Relaxed structures from a DFT study of Pb on Se's site in free-standing monolayer 2H-MoSe2

They can include metastable forms and reference structures, such as a clean host or a free molecule. Learned potentials proposed many of the starting structures, and made any amorphous part.

A slab (Mo36PbSe71, charge +1, net moment 1 μB), relaxed in HSE06:
108
Lattice="19.6876 0 0 -9.8438 17.05 0 0 0 19" pbc="T T F"
Se -0.002 1.911 7.392
Se 3.304 1.905 7.447
Se 16.382 1.904 7.446
Se 6.572 1.9 7.506
Se 9.844 1.897 7.515
Se 13.115 1.899 7.505
Se -1.653 4.733 7.469
Se 1.651 4.727 7.475
Se 4.93 4.742 7.513
Se 8.206 4.742 7.521
Se 11.48 4.742 7.52
Se 14.756 4.743 7.511
Se -3.289 7.571 7.52
Se 0.001 7.569 7.515
Se 3.289 7.568 7.523
Se 6.567 7.582 7.53
Se 9.843 7.584 7.532
Se 13.12 7.583 7.528
Se -4.929 10.418 7.529
Se -1.643 10.411 7.521
Se 1.645 10.411 7.523
Se 4.93 10.417 7.532
Se 8.207 10.423 7.535
Se 11.48 10.423 7.534
Se -6.576 13.261 7.523
Se -3.284 13.253 7.516
Se 0.001 13.253 7.517
Se 3.286 13.253 7.518
Se 6.578 13.262 7.525
Se 9.844 13.264 7.528
Se -8.225 16.104 7.475
Se -4.917 16.097 7.499
Se -1.637 16.099 7.508
Se 1.639 16.099 7.509
Se 4.92 16.097 7.502
Se 8.227 16.107 7.479
Mo 3.262 0.023 9.12
Mo 16.428 0.025 9.123
Mo 0.008 0.102 9.078
Mo 1.633 2.773 9.064
Mo 4.915 2.838 9.148
Mo 14.771 2.839 9.146
Mo 18.05 2.786 9.061
Mo -0.001 5.643 9.136
Mo 6.561 0.004 9.153
Mo 9.844 -0.001 9.161
Mo 13.128 0.004 9.154
Mo 8.202 2.843 9.167
Mo 11.485 2.843 9.166
Mo 3.278 5.659 9.16
Mo 6.565 5.682 9.175
Mo 9.843 5.685 9.177
Mo 13.122 5.683 9.172
Mo 16.408 5.662 9.156
Mo -1.642 8.51 9.167
Mo 1.642 8.509 9.169
Mo 4.922 8.518 9.181
Mo 8.204 8.528 9.186
Mo 11.483 8.529 9.184
Mo 14.765 8.519 9.178
Mo -3.283 11.363 9.173
Mo 0 11.357 9.17
Mo 3.284 11.363 9.175
Mo 6.569 11.374 9.184
Mo 9.844 11.375 9.186
Mo 13.119 11.373 9.181
Mo -8.215 14.235 9.169
Mo -4.928 14.211 9.161
Mo -1.643 14.207 9.163
Mo 1.644 14.207 9.164
Mo 4.93 14.212 9.164
Mo 8.218 14.236 9.17
Se 3.245 1.879 10.786
Se 6.553 1.892 10.807
Se 9.844 1.891 10.815
Se 13.135 1.894 10.807
Se 16.442 1.885 10.785
Se -1.612 4.657 10.775
Se 1.606 4.65 10.774
Se 4.92 4.724 10.812
Se 8.203 4.731 10.825
Se 11.485 4.732 10.824
Se 14.767 4.726 10.809
Se -0.001 7.541 10.802
Se -3.275 7.554 10.818
Se 3.274 7.553 10.82
Se 6.562 7.573 10.833
Se 9.844 7.577 10.834
Se 13.126 7.574 10.83
Se -4.922 10.419 10.827
Se -1.64 10.407 10.82
Se 1.64 10.407 10.821
Se 4.922 10.419 10.829
Se 8.204 10.425 10.838
Se 11.485 10.425 10.836
Se -6.569 13.283 10.82
Se -3.285 13.265 10.815
Se 0 13.259 10.814
Se 3.286 13.266 10.817
Se 6.572 13.284 10.822
Se 9.845 13.28 10.828
Se -4.94 16.118 10.788
Se -1.645 16.104 10.809
Se 1.646 16.105 10.81
Se 4.942 16.119 10.791
Se -8.225 16.191 10.779
Se 8.233 16.195 10.777
Pb -0.002 1.959 11.608

A slab (Mo36PbSe71, charge +1, net moment 1 μB), relaxed in HSE06:
108
Lattice="19.6876 0 0 -9.8438 17.05 0 0 0 19" pbc="T T F"
Se -0.004 1.911 7.391
Se 3.303 1.906 7.449
Se 16.38 1.903 7.446
Se 6.571 1.9 7.507
Se 9.843 1.897 7.516
Se 13.114 1.899 7.506
Se -1.653 4.736 7.468
Se 1.651 4.725 7.478
Se 4.929 4.742 7.516
Se 8.205 4.742 7.523
Se 11.479 4.742 7.521
Se 14.755 4.743 7.51
Se -3.29 7.573 7.52
Se 0.001 7.569 7.516
Se 3.289 7.567 7.526
Se 6.566 7.582 7.532
Se 9.842 7.584 7.534
Se 13.119 7.583 7.528
Se -4.929 10.418 7.529
Se -1.643 10.412 7.522
Se 1.646 10.411 7.525
Se 4.93 10.416 7.535
Se 8.206 10.423 7.537
Se 11.48 10.423 7.534
Se -6.575 13.26 7.522
Se -3.283 13.253 7.516
Se 0.002 13.253 7.519
Se 3.287 13.253 7.521
Se 6.578 13.262 7.527
Se 9.843 13.264 7.529
Se -8.225 16.103 7.474
Se -4.916 16.096 7.499
Se -1.637 16.099 7.51
Se 1.64 16.099 7.511
Se 4.92 16.097 7.504
Se 8.228 16.107 7.481
Mo 3.262 0.022 9.12
Mo 16.427 0.025 9.124
Mo 0.014 0.102 9.078
Mo 1.63 2.768 9.066
Mo 14.771 2.84 9.146
Mo 18.049 2.791 9.06
Mo -0.003 5.644 9.136
Mo 6.561 0.003 9.154
Mo 9.844 -0.001 9.163
Mo 13.128 0.005 9.155
Mo 4.914 2.837 9.15
Mo 8.202 2.843 9.168
Mo 11.484 2.843 9.167
Mo 3.277 5.657 9.162
Mo 6.564 5.682 9.177
Mo 9.843 5.685 9.179
Mo 13.121 5.684 9.172
Mo 16.407 5.664 9.155
Mo -1.642 8.51 9.168
Mo 1.642 8.509 9.171
Mo 4.922 8.518 9.184
Mo 8.203 8.528 9.188
Mo 11.483 8.529 9.185
Mo 14.764 8.52 9.178
Mo -3.283 11.363 9.173
Mo 0.001 11.357 9.171
Mo 3.284 11.363 9.177
Mo 6.569 11.374 9.186
Mo 9.844 11.375 9.188
Mo 13.119 11.373 9.181
Mo -8.215 14.234 9.168
Mo -4.928 14.211 9.161
Mo -1.642 14.206 9.164
Mo 1.644 14.207 9.166
Mo 4.93 14.212 9.166
Mo 8.219 14.236 9.172
Se 3.244 1.876 10.786
Se 6.553 1.891 10.808
Se 9.844 1.891 10.816
Se 13.135 1.895 10.807
Se 16.442 1.887 10.784
Se 1.603 4.647 10.774
Se -1.614 4.66 10.775
Se 4.919 4.723 10.814
Se 8.203 4.731 10.827
Se 11.485 4.732 10.825
Se 14.767 4.726 10.809
Se -0.002 7.541 10.803
Se -3.276 7.555 10.817
Se 3.273 7.552 10.822
Se 6.561 7.573 10.835
Se 9.844 7.577 10.835
Se 13.126 7.574 10.831
Se -4.922 10.419 10.827
Se -1.64 10.407 10.82
Se 1.64 10.407 10.823
Se 4.922 10.419 10.832
Se 8.204 10.425 10.839
Se 11.486 10.425 10.837
Se -6.569 13.282 10.82
Se -3.285 13.265 10.816
Se 0 13.259 10.816
Se 3.286 13.266 10.819
Se 6.572 13.284 10.824
Se 9.846 13.28 10.828
Se -4.94 16.117 10.789
Se -1.645 16.104 10.81
Se 1.646 16.105 10.811
Se 4.942 16.12 10.793
Se -8.222 16.189 10.78
Se 8.236 16.197 10.777
Pb -0.007 1.957 11.609

A slab (Mo36PbSe71, net moment 2 μB), relaxed in HSE06:
108
Lattice="19.6876 0 0 -9.8438 17.05 0 0 0 19" pbc="T T F"
Se -0.001 1.894 7.469
Se 3.292 1.895 7.5
Se 6.564 1.898 7.542
Se 9.843 1.897 7.549
Se 13.122 1.898 7.542
Se 16.395 1.895 7.5
Se -1.647 4.745 7.499
Se 1.647 4.745 7.5
Se 4.924 4.737 7.543
Se 14.762 4.737 7.541
Se -3.286 7.577 7.54
Se 0 7.581 7.535
Se 3.286 7.577 7.542
Se 13.123 7.578 7.55
Se -4.925 10.418 7.548
Se -1.642 10.42 7.541
Se 1.642 10.42 7.542
Se 4.924 10.418 7.55
Se 11.483 10.417 7.55
Se -6.565 13.257 7.541
Se -3.281 13.259 7.541
Se 0 13.261 7.544
Se 3.281 13.259 7.543
Se 6.564 13.257 7.542
Se 9.843 13.257 7.542
Se -8.199 16.092 7.5
Se -4.918 16.101 7.535
Se -1.639 16.103 7.542
Se 1.639 16.103 7.543
Se 4.919 16.101 7.536
Se 8.198 16.092 7.5
Se 8.204 4.737 7.551
Se 11.483 4.737 7.551
Se 6.564 7.578 7.552
Se 9.843 7.577 7.554
Se 8.203 10.417 7.551
Mo 0 0.022 9.111
Mo -1.622 2.831 9.111
Mo 1.621 2.83 9.111
Mo 3.269 0.007 9.165
Mo 6.561 0.001 9.188
Mo 9.844 0 9.195
Mo 13.127 0.002 9.189
Mo 16.419 0.007 9.166
Mo 4.911 2.84 9.183
Mo 8.2 2.842 9.199
Mo 11.487 2.842 9.199
Mo 14.775 2.84 9.182
Mo -3.275 5.675 9.181
Mo -0.001 5.668 9.165
Mo 3.274 5.675 9.183
Mo 6.561 5.682 9.2
Mo 9.843 5.682 9.203
Mo 13.126 5.683 9.198
Mo -4.921 8.522 9.197
Mo -1.642 8.523 9.188
Mo 1.641 8.522 9.189
Mo 4.92 8.522 9.199
Mo 8.202 8.525 9.203
Mo 11.485 8.525 9.202
Mo -6.564 11.369 9.197
Mo -3.281 11.366 9.194
Mo 0 11.365 9.192
Mo 3.281 11.366 9.196
Mo 6.564 11.369 9.199
Mo 9.844 11.368 9.198
Mo -8.207 14.218 9.181
Mo -4.924 14.208 9.188
Mo -1.642 14.209 9.192
Mo 1.642 14.209 9.193
Mo 4.924 14.209 9.189
Mo 8.207 14.218 9.182
Se 3.232 1.889 10.816
Se 6.548 1.893 10.84
Se 9.844 1.892 10.847
Se 13.139 1.894 10.84
Se 16.455 1.89 10.815
Se -1.613 4.696 10.815
Se 1.611 4.696 10.815
Se 4.911 4.73 10.837
Se 14.775 4.73 10.836
Se -3.274 7.566 10.839
Se -0.001 7.562 10.826
Se 3.273 7.566 10.841
Se 13.128 7.576 10.85
Se -4.921 10.42 10.845
Se -1.64 10.415 10.841
Se 1.639 10.415 10.842
Se 4.92 10.42 10.848
Se 11.485 10.423 10.85
Se -6.569 13.273 10.839
Se -3.285 13.263 10.841
Se 0 13.261 10.842
Se 3.284 13.264 10.843
Se 6.569 13.273 10.84
Se 9.844 13.272 10.836
Se -8.224 16.147 10.815
Se -4.935 16.109 10.826
Se -1.645 16.103 10.842
Se 1.645 16.104 10.842
Se 4.935 16.111 10.827
Se 8.224 16.147 10.816
Se 8.2 4.734 10.851
Se 11.487 4.734 10.85
Se 6.559 7.576 10.852
Se 9.844 7.578 10.853
Se 8.203 10.423 10.851
Pb -0.001 1.894 11.531

A slab (Mo36PbSe71, charge +2), relaxed in rev-vdW-DF2:
108
Lattice="19.8217 0 0 -9.9108 17.1661 0 0 0 19" pbc="T T F"
Se 0 1.908 7.303
Se 3.302 1.932 7.418
Se 16.519 1.932 7.418
Se -1.673 4.755 7.419
Se 1.672 4.755 7.419
Se -8.281 16.201 7.418
Se 8.281 16.201 7.418
Se 6.607 1.921 7.481
Se 9.911 1.916 7.491
Se 13.215 1.921 7.482
Se 4.963 4.773 7.481
Se 8.262 4.773 7.492
Se 11.56 4.773 7.493
Se 14.859 4.773 7.482
Se -3.315 7.622 7.483
Se 0 7.626 7.471
Se 3.314 7.622 7.482
Se 6.612 7.63 7.493
Se 9.911 7.629 7.497
Se 13.209 7.63 7.493
Se -4.963 10.486 7.492
Se -1.657 10.486 7.483
Se 1.656 10.486 7.483
Se 4.962 10.486 7.492
Se 8.261 10.486 7.492
Se 11.56 10.486 7.492
Se -6.619 13.345 7.481
Se -3.31 13.349 7.482
Se 3.309 13.349 7.482
Se 6.619 13.345 7.481
Se 9.911 13.342 7.48
Se 0 13.351 7.484
Se -4.958 16.214 7.469
Se -1.653 16.219 7.481
Se 1.653 16.219 7.482
Se 4.958 16.214 7.47
Mo 0 0.089 9.034
Mo -1.575 2.817 9.034
Mo 1.575 2.817 9.035
Mo 3.255 0.028 9.1
Mo 6.595 0.011 9.149
Mo 13.227 0.011 9.149
Mo 16.568 0.029 9.101
Mo 4.93 2.863 9.145
Mo 14.893 2.863 9.146
Mo -3.292 5.699 9.147
Mo 0 5.665 9.102
Mo 3.292 5.699 9.146
Mo -4.971 14.31 9.149
Mo 4.971 14.31 9.149
Mo 8.274 14.327 9.145
Mo 11.548 14.326 9.145
Mo 9.911 0.005 9.158
Mo 8.253 2.866 9.166
Mo 11.569 2.866 9.166
Mo 6.608 5.723 9.167
Mo 9.911 5.723 9.171
Mo 13.213 5.723 9.167
Mo -1.655 8.567 9.151
Mo 1.655 8.567 9.151
Mo 4.957 8.575 9.167
Mo 8.26 8.583 9.171
Mo 11.562 8.583 9.171
Mo 14.865 8.575 9.167
Mo -3.308 11.442 9.159
Mo 0 11.437 9.155
Mo 3.308 11.442 9.159
Mo 6.614 11.447 9.166
Mo 9.911 11.443 9.166
Mo 13.207 11.446 9.166
Mo -1.658 14.309 9.154
Mo 1.658 14.309 9.154
Se 3.212 1.901 10.777
Se 6.585 1.91 10.827
Se 9.911 1.908 10.836
Se 13.237 1.91 10.827
Se 16.612 1.902 10.777
Se -1.601 4.689 10.777
Se 1.601 4.69 10.777
Se 4.948 4.764 10.826
Se 8.257 4.768 10.845
Se 11.564 4.768 10.845
Se 14.874 4.764 10.826
Se -3.295 7.608 10.828
Se 0 7.584 10.8
Se 3.295 7.608 10.828
Se 6.606 7.628 10.845
Se 9.911 7.629 10.847
Se 13.216 7.628 10.845
Se -4.956 10.49 10.837
Se -1.652 10.479 10.827
Se 1.651 10.479 10.827
Se 4.956 10.49 10.837
Se 8.259 10.493 10.845
Se 11.562 10.493 10.845
Se -6.621 13.37 10.827
Se -3.314 13.358 10.826
Se 0 13.352 10.824
Se 3.313 13.358 10.826
Se 6.621 13.37 10.827
Se 9.911 13.36 10.825
Se -4.995 16.235 10.798
Se -1.663 16.218 10.826
Se 1.662 16.218 10.826
Se 4.995 16.236 10.798
Se -8.3 16.295 10.776
Se 8.301 16.295 10.776
Pb 0.002 1.907 11.697

A slab (Mo36PbSe71, charge +1, net moment 1 μB), relaxed in rev-vdW-DF2:
108
Lattice="19.8217 0 0 -9.9108 17.1661 0 0 0 19" pbc="T T F"
Se -0.016 1.913 7.376
Se 3.308 1.921 7.446
Se 16.503 1.921 7.446
Se -1.673 4.779 7.441
Se -8.267 16.197 7.443
Se 6.609 1.915 7.498
Se 9.908 1.912 7.507
Se 13.207 1.914 7.497
Se 1.655 4.74 7.474
Se 4.953 4.77 7.51
Se 8.254 4.773 7.514
Se 11.552 4.773 7.507
Se 14.85 4.777 7.49
Se -3.314 7.634 7.494
Se 0.002 7.624 7.497
Se 3.309 7.613 7.517
Se 6.605 7.629 7.523
Se 9.903 7.633 7.518
Se 13.204 7.635 7.506
Se -4.961 10.49 7.505
Se -1.65 10.487 7.501
Se 1.661 10.483 7.512
Se 4.963 10.486 7.525
Se 8.257 10.491 7.523
Se 11.555 10.491 7.512
Se -6.612 13.344 7.496
Se -3.3 13.346 7.496
Se 0.009 13.347 7.505
Se 3.315 13.348 7.513
Se 9.908 13.35 7.508
Se 6.623 13.354 7.517
Se -4.946 16.207 7.482
Se -1.645 16.212 7.497
Se 1.657 16.213 7.503
Se 4.964 16.214 7.5
Se 8.285 16.221 7.474
Mo 3.279 0.011 9.126
Mo 16.547 0.034 9.143
Mo 0.064 0.081 9.084
Mo 1.601 2.765 9.084
Mo -1.63 2.858 9.075
Mo -0.018 5.683 9.14
Mo 6.605 0.003 9.164
Mo 9.913 0.002 9.175
Mo 13.224 0.009 9.171
Mo 4.936 2.852 9.167
Mo 8.253 2.862 9.182
Mo 11.563 2.865 9.179
Mo 14.874 2.868 9.156
Mo 3.289 5.691 9.179
Mo 6.602 5.717 9.192
Mo 9.906 5.723 9.188
Mo 13.207 5.726 9.176
Mo 16.515 5.715 9.154
Mo -1.656 8.572 9.169
Mo 1.651 8.567 9.18
Mo 4.952 8.573 9.197
Mo 8.256 8.584 9.197
Mo 11.558 8.586 9.188
Mo 14.862 8.582 9.177
Mo -3.304 11.441 9.174
Mo 0.002 11.437 9.178
Mo 3.308 11.442 9.19
Mo 9.912 11.448 9.191
Mo 13.211 11.447 9.18
Mo 6.614 11.451 9.197
Mo -8.259 14.322 9.165
Mo -4.959 14.304 9.163
Mo -1.651 14.305 9.171
Mo 1.66 14.307 9.179
Mo 4.97 14.314 9.182
Mo 8.279 14.331 9.179
Se 3.247 1.877 10.817
Se 6.592 1.901 10.844
Se 13.229 1.914 10.842
Se 16.572 1.922 10.811
Se -1.639 4.724 10.813
Se 1.591 4.671 10.802
Se 14.867 4.769 10.835
Se -3.303 7.615 10.84
Se -0.007 7.594 10.83
Se -4.955 10.491 10.85
Se -1.653 10.48 10.845
Se -6.609 13.365 10.842
Se -3.307 13.354 10.841
Se 0.001 13.351 10.846
Se -4.974 16.222 10.817
Se -1.656 16.213 10.842
Se 1.661 16.218 10.847
Se 4.985 16.236 10.832
Se -8.259 16.268 10.818
Se 8.318 16.31 10.802
Se 9.911 1.906 10.851
Se 4.944 4.752 10.853
Se 8.256 4.763 10.862
Se 11.563 4.768 10.856
Se 3.289 7.602 10.857
Se 6.603 7.624 10.87
Se 9.911 7.629 10.865
Se 13.215 7.63 10.855
Se 1.649 10.48 10.854
Se 4.956 10.49 10.867
Se 8.262 10.495 10.87
Se 11.566 10.494 10.861
Se 3.312 13.358 10.855
Se 6.624 13.377 10.858
Se 9.921 13.367 10.851
Pb -0.035 1.932 11.624

A slab (Mo36PbSe71, net moment 2 μB), relaxed in rev-vdW-DF2:
108
Lattice="19.8217 0 0 -9.9108 17.1661 0 0 0 19" pbc="T T F"
Se 0.002 1.907 7.448
Se 3.309 1.911 7.481
Se 6.608 1.911 7.516
Se 9.91 1.91 7.52
Se 13.213 1.911 7.511
Se 16.514 1.912 7.476
Se -1.657 4.771 7.475
Se 1.658 4.77 7.48
Se 4.957 4.769 7.515
Se 8.259 4.769 7.523
Se 11.561 4.769 7.521
Se 14.864 4.77 7.51
Se -3.308 7.63 7.51
Se 0.001 7.63 7.506
Se 3.308 7.628 7.514
Se 6.608 7.629 7.523
Se 9.91 7.629 7.525
Se 13.212 7.63 7.52
Se -4.958 10.49 7.52
Se -1.653 10.492 7.513
Se 1.653 10.491 7.513
Se 4.958 10.489 7.52
Se 8.26 10.489 7.522
Se 11.562 10.49 7.523
Se -6.61 13.349 7.515
Se 6.611 13.349 7.513
Se 9.912 13.349 7.515
Se -3.304 13.351 7.515
Se 0 13.352 7.515
Se 3.304 13.35 7.513
Se -8.259 16.206 7.482
Se -4.955 16.212 7.511
Se -1.652 16.213 7.515
Se 1.651 16.213 7.513
Se 4.956 16.211 7.506
Se 8.263 16.207 7.479
Mo 0.001 0.032 9.119
Mo -1.625 2.847 9.116
Mo 1.626 2.845 9.12
Mo 3.29 0.009 9.166
Mo 6.605 0.002 9.185
Mo 9.911 0 9.189
Mo 13.218 0.002 9.181
Mo 16.535 0.009 9.161
Mo 4.945 2.859 9.18
Mo 8.256 2.861 9.194
Mo 11.566 2.861 9.191
Mo 14.877 2.859 9.174
Mo -3.297 5.715 9.173
Mo -0.001 5.705 9.161
Mo 3.296 5.714 9.178
Mo 6.605 5.721 9.194
Mo 9.91 5.721 9.196
Mo 13.216 5.721 9.19
Mo -4.954 8.581 9.191
Mo -1.652 8.58 9.181
Mo 1.652 8.58 9.182
Mo 4.953 8.581 9.193
Mo 8.258 8.583 9.197
Mo 11.563 8.583 9.196
Mo -6.608 11.446 9.193
Mo -3.303 11.444 9.189
Mo 0 11.443 9.186
Mo 3.304 11.444 9.188
Mo 6.609 11.447 9.193
Mo 9.911 11.446 9.194
Mo -8.262 14.315 9.179
Mo -4.958 14.306 9.185
Mo -1.653 14.306 9.187
Mo 1.654 14.306 9.186
Mo 4.959 14.306 9.182
Mo 8.264 14.316 9.178
Se 3.255 1.903 10.838
Se 16.567 1.904 10.832
Se -1.625 4.729 10.833
Se 1.622 4.729 10.835
Se -0.001 7.613 10.843
Se -4.968 16.22 10.847
Se 4.971 16.221 10.842
Se -8.279 16.258 10.837
Se 8.28 16.259 10.834
Se 6.594 1.907 10.859
Se 9.912 1.906 10.863
Se 13.229 1.907 10.854
Se 4.945 4.763 10.856
Se 8.257 4.766 10.868
Se 11.567 4.766 10.865
Se 14.877 4.763 10.85
Se -3.296 7.618 10.854
Se 3.295 7.619 10.857
Se 6.603 7.628 10.868
Se 9.911 7.629 10.869
Se 13.218 7.627 10.865
Se -4.953 10.49 10.863
Se -1.65 10.485 10.857
Se 1.651 10.486 10.858
Se 4.954 10.492 10.863
Se 8.258 10.494 10.867
Se 11.563 10.493 10.867
Se -6.613 13.363 10.859
Se -3.306 13.353 10.859
Se 0.001 13.351 10.858
Se 3.307 13.355 10.857
Se 6.613 13.365 10.856
Se 9.911 13.363 10.855
Se -1.655 16.213 10.86
Se 1.657 16.214 10.857
Pb 0 1.909 11.552

A slab (Mo36PbSe71, charge -1, net moment 1 μB), relaxed in rev-vdW-DF2:
108
Lattice="19.8217 0 0 -9.9108 17.1661 0 0 0 19" pbc="T T F"
Se 0.007 1.915 7.514
Se 3.327 1.905 7.507
Se 6.618 1.906 7.526
Se 9.912 1.906 7.532
Se 13.207 1.904 7.526
Se 16.497 1.898 7.499
Se -1.642 4.754 7.528
Se 1.659 4.78 7.514
Se 4.965 4.774 7.524
Se 8.266 4.771 7.535
Se 11.568 4.77 7.538
Se 14.872 4.767 7.535
Se -3.3 7.621 7.541
Se 0 7.624 7.533
Se 3.307 7.635 7.53
Se 6.612 7.636 7.536
Se 9.917 7.635 7.543
Se 13.22 7.631 7.545
Se -4.957 10.49 7.546
Se -1.655 10.486 7.539
Se 1.648 10.489 7.533
Se 4.956 10.492 7.535
Se 8.263 10.498 7.541
Se 11.565 10.498 7.546
Se -3.307 13.348 7.538
Se -0.006 13.345 7.533
Se 3.295 13.345 7.528
Se -6.612 13.36 7.541
Se 6.604 13.351 7.53
Se 9.912 13.363 7.539
Se -8.264 16.231 7.526
Se -4.953 16.211 7.529
Se -1.652 16.207 7.53
Se 1.643 16.206 7.526
Se 4.939 16.203 7.518
Se 8.245 16.208 7.504
Mo 3.317 0.019 9.197
Mo 19.774 0.033 9.161
Mo 14.864 2.849 9.194
Mo 18.154 2.799 9.161
Mo 1.678 2.859 9.162
Mo 4.967 2.862 9.189
Mo 8.263 2.859 9.204
Mo 11.563 2.857 9.205
Mo -3.294 5.709 9.204
Mo 0.018 5.717 9.201
Mo 3.31 5.725 9.192
Mo 6.613 5.725 9.203
Mo 9.916 5.723 9.21
Mo 13.22 5.718 9.211
Mo -4.949 8.581 9.217
Mo -1.648 8.579 9.21
Mo 1.652 8.583 9.204
Mo 4.956 8.586 9.207
Mo 8.262 8.589 9.212
Mo 11.567 8.587 9.216
Mo -3.302 11.444 9.213
Mo -0.002 11.442 9.208
Mo 3.3 11.443 9.205
Mo 6.605 11.449 9.208
Mo -6.606 11.453 9.217
Mo 9.911 11.455 9.213
Mo -8.264 14.325 9.205
Mo -4.954 14.31 9.209
Mo -1.653 14.303 9.207
Mo 1.646 14.301 9.202
Mo 4.945 14.302 9.198
Mo 8.25 14.317 9.198
Mo -3.299 17.164 9.2
Mo -0.002 17.162 9.202
Mo 3.294 17.159 9.196
Mo 6.59 17.163 9.185
Se 3.295 1.915 10.87
Se 6.605 1.906 10.871
Se 9.912 1.903 10.876
Se 13.218 1.899 10.871
Se 16.53 1.881 10.872
Se -1.621 4.707 10.855
Se 1.654 4.741 10.866
Se 4.956 4.766 10.865
Se 8.26 4.767 10.877
Se 11.567 4.763 10.88
Se 14.878 4.753 10.873
Se -3.292 7.612 10.882
Se 0.005 7.619 10.876
Se 3.301 7.623 10.874
Se 6.607 7.63 10.879
Se 9.913 7.631 10.884
Se 13.22 7.625 10.886
Se -4.953 10.492 10.887
Se -1.65 10.486 10.883
Se 1.651 10.487 10.879
Se 4.953 10.493 10.879
Se 8.258 10.499 10.883
Se 11.562 10.5 10.887
Se -0.002 13.35 10.879
Se -6.614 13.372 10.882
Se -3.305 13.354 10.882
Se 3.299 13.35 10.875
Se 6.603 13.363 10.874
Se 9.905 13.375 10.876
Se -4.956 16.22 10.874
Se -1.653 16.212 10.876
Se 1.649 16.209 10.873
Se 4.947 16.209 10.864
Se -8.286 16.277 10.854
Se 8.245 16.251 10.869
Pb 0.023 1.927 11.501

A slab (Mo36PbSe71, charge -2), relaxed in rev-vdW-DF2:
108
Lattice="19.8217 0 0 -9.9108 17.1661 0 0 0 19" pbc="T T F"
Se 3.311 1.893 7.549
Se 13.212 1.901 7.55
Se 16.511 1.893 7.543
Se -1.643 4.783 7.542
Se 1.644 4.782 7.546
Se 14.871 4.766 7.55
Se -3.3 7.636 7.549
Se 0.001 7.641 7.543
Se 1.65 10.497 7.55
Se 4.947 16.206 7.545
Se 8.244 16.213 7.548
Se 0.001 1.907 7.583
Se 6.609 1.901 7.555
Se 9.91 1.904 7.556
Se 4.95 4.765 7.554
Se 8.256 4.764 7.56
Se 11.563 4.765 7.557
Se 3.3 7.634 7.551
Se 6.604 7.629 7.559
Se 9.91 7.63 7.561
Se 13.218 7.63 7.557
Se -4.953 10.494 7.555
Se -1.65 10.498 7.55
Se 4.953 10.492 7.555
Se 8.258 10.494 7.559
Se 11.564 10.495 7.56
Se -6.601 13.354 7.555
Se -3.299 13.352 7.553
Se -0.001 13.353 7.551
Se 3.298 13.351 7.551
Se 6.602 13.353 7.552
Se 9.911 13.358 7.555
Se -8.243 16.214 7.551
Se -4.948 16.208 7.55
Se -1.65 16.209 7.554
Se 1.647 16.208 7.551
Mo 1.666 2.87 9.203
Mo 4.959 2.853 9.22
Mo 8.259 2.854 9.229
Mo 11.562 2.854 9.226
Mo 14.862 2.853 9.214
Mo 18.155 2.871 9.199
Mo -3.299 5.73 9.213
Mo -0.001 5.749 9.223
Mo 3.298 5.73 9.217
Mo 6.603 5.72 9.227
Mo 9.91 5.719 9.229
Mo 13.218 5.72 9.223
Mo -4.95 8.587 9.225
Mo -1.647 8.595 9.221
Mo 1.648 8.595 9.221
Mo 4.95 8.587 9.227
Mo 8.257 8.584 9.23
Mo 11.565 8.585 9.229
Mo -6.601 11.447 9.229
Mo -3.299 11.447 9.226
Mo 0 11.45 9.224
Mo 3.299 11.447 9.225
Mo 6.601 11.447 9.227
Mo 9.91 11.449 9.227
Mo -8.25 14.306 9.221
Mo -4.944 14.304 9.227
Mo -1.648 14.303 9.227
Mo 1.647 14.302 9.225
Mo 4.944 14.303 9.223
Mo 8.25 14.306 9.219
Mo -6.585 17.154 9.23
Mo -3.297 17.157 9.227
Mo 0 17.161 9.226
Mo 3.296 17.157 9.222
Mo 6.585 17.154 9.224
Mo 9.909 17.151 9.205
Se 3.281 1.9 10.897
Se 6.601 1.9 10.899
Se 9.912 1.903 10.899
Se 13.221 1.9 10.893
Se 16.539 1.901 10.891
Se -1.634 4.756 10.89
Se 1.632 4.757 10.893
Se 4.941 4.762 10.889
Se 8.254 4.765 10.898
Se 11.568 4.764 10.896
Se 14.88 4.761 10.884
Se -3.294 7.628 10.892
Se 0 7.643 10.896
Se 3.293 7.629 10.894
Se 6.601 7.628 10.897
Se 9.911 7.629 10.899
Se 13.221 7.627 10.895
Se -4.951 10.492 10.898
Se -1.65 10.494 10.897
Se 1.65 10.494 10.897
Se 4.951 10.493 10.898
Se 8.257 10.496 10.898
Se 11.564 10.496 10.898
Se -6.604 13.36 10.898
Se -3.299 13.35 10.9
Se 0.001 13.351 10.9
Se 3.3 13.351 10.897
Se 6.603 13.36 10.896
Se 9.91 13.367 10.89
Se -8.264 16.236 10.896
Se -4.945 16.207 10.903
Se -1.649 16.209 10.9
Se 1.65 16.209 10.898
Se 4.945 16.206 10.897
Se 8.26 16.236 10.895
Pb -0.002 1.911 11.458
